{"formula": "scheelite-type ZnSrF4", "xc": "GGA-PBE", "calculated density [g cm⁻³]": 4.19, "signed distance to the hull of all other phases (positive above) [meV per atom]": -3, "cohesive energy [eV atom⁻¹]": 4.34}
{"formula": "SnCaBa", "sg": "P-62m", "xc": "GGA-PBE", "calculated density [g cm⁻³]": 4.26, "cohesive energy [eV atom⁻¹]": 2.97, "density of states at the Fermi level [per eV per atom]": 0.02}
{"formula": "Be2RuV", "sg": "I4/mmm", "case": "no spin", "xc": "r²SCAN", "calculated density [g cm⁻³]": 6.62, "cohesive energy [eV atom⁻¹]": 4.79, "density of states at the Fermi level [per eV per atom]": 0.46}
{"formula": "Na3I2Cl", "sg": "P-3m1", "xc": "r2SCAN+rVV10", "calculated density [g cm⁻³]": 3.44, "signed distance to the hull of all other phases (positive above) [meV per atom]": 30, "cohesive energy [eV atom⁻¹]": 2.94}